crystal & case & method & remark & trap energy E$_{T}$ − E$_{V}$ for the -1/-3 transition, with respect to the a-Si$_{3}$N$_{4}$ valence band [eV] \\
\hline
a Si dangling bond (backed by three N) with Al in place of the Si near the interface of SiO2 on Si3N4 & 2.0 Å into the amorphous Si3N4 from interface 1 & r2SCAN & one site in one model; the glass itself may hold the carrier; the same calculation in HSE06 missed its lab check & 3.53 \\